Computed values

compound & symmetry & method & theoretical band gap [eV] \\
\hline
K$_{2}$Si$_{4}$O$_{9}$ & P6$_{3}$/m, #176 & HSE & 6.65 \\